Task: estimate the PBEsol ΔSCF on r2SCAN+rVV10 geometries result for a Cl atom (bonded to Ta; Cl-Ta 2.23 Å) of intact adsorbed TaCl5 on dimerized Si(100) (2×1) with a monolayer of F, one on each dimer atom (surface concentration Γ = 0.85 nm⁻²) (remark: not checked against measurements; less sure, as electrons probably drifted into a level that the hole pulls down).
Answer: Cl 2p3/2 core-level shift vs. the mean of the 5 Cl atoms bonded to Ta in gas-phase TaCl5 -0.34 eV

Q: What does HSE06 ΔSCF on r2SCAN+rVV10 geometries give for a Cl atom (bonded to Si of the surface) of reacted SiMe3Cl (split into C3H9Si (on N) and Cl (on Si)) on clean β-Si3N4(10-10) slab (surface concentration Γ = 0.76 nm⁻²) (remark: not checked against measurements; other products may be lower)?
A: The Cl 2p3/2 binding energy shift relative to Cl bonded to Si in gas-phase trimethylchlorosilane is 0.08 eV.

Q: What does RPBE ΔSCF on r2SCAN+rVV10 geometries give for a Cl atom (bonded to 3 Mo of the surface; one of 3 alike) of reacted NbCl5 (split into Cl2Nb (on Mo) and 3 × Cl (on Mo)) on pristine molybdenum (110) substrate (surface concentration Γ = 0.89 nm⁻²) (remark: not checked against measurements; other products may be lower)?
A: The ΔEB(Cl 2p3/2) + Φ(adsorbate-free surface), relative to the average over 5 Cl bonded to Nb in gaseous NbCl5 is -1.85 eV.

Q: What does HSE06 ΔSCF on r2SCAN+rVV10 geometries give for a Cl atom (in Cl4W; bonded to W; one of 4 alike) of the adsorbed product of the step O-H* + O-WCl5* → (O)2WCl4* + HCl (earlier: WCl6 binds at O-H and loses Cl as HCl) on SiO2 (amorphous, 4.1 surface OH per nm²) (surface concentration Γ = 0.69 nm⁻²) (remark: not checked against measurements; one small patch, and a learned potential made the glass; the surface is metastable, as it has a lower form; the product may have lower forms; less sure, as electrons probably drifted into a level that the hole pulls down)?
A: The Cl 2p3/2 BE shift (reference: Cl attached to W in WCl6 vapor) is -0.95 eV.

Task: estimate the PBEsol ΔSCF on r2SCAN+rVV10 geometries result for a Cl atom (bonded to Sn; one of 2 alike) of intact adsorbed SnCl4 on clean Si-Co-Si trilayer-terminated CoSi2(111) (surface concentration Γ = 0.91 nm⁻²) (remark: not checked against measurements; partly dissociated, with a bond stretched by over 18%; at best metastable, as a reacted form is lower).
Answer: Cl 2p3/2 BE shift (after adding the work function of the surface without adsorbates, reference: Cl attached to Sn in SnCl4 vapor) -3.02 eV

Task: estimate the HSE06 ΔSCF on r2SCAN+rVV10 geometries result for a Cl atom (in AlCl2; bonded to Al, and to Hf of the surface; accepting an H bond from O) of the adsorbed product of the step O-H* + AlCl3 → O-AlCl2* + HCl on hydroxylated monoclinic HfO2(001), with 7.6 bridging OH per nm² (coverage 0.95 per nm²) (remark: not checked against measurements; the product may have lower forms).
Answer: Cl 2p3/2 BE shift (reference: Cl attached to Al in AlCl3 vapor) -2.65 eV

Task: estimate the PBEsol ΔSCF on r2SCAN+rVV10 geometries result for a Cl atom (in Cl2OV; bonded to V; accepting an H bond from O; Cl-V 2.29 Å) of the adsorbed product of the step O-H* + VOCl3 → O-VOCl2* + HCl on hydroxylated α-Al2O3(0001) (15.3 bridging OH/nm²) (surface concentration Γ = 0.73 nm⁻²) (remark: not checked against measurements; the product may have lower forms).
Answer: Cl 2p3/2 BE shift (reference: Cl attached to V in VOCl3 vapor) -4.05 eV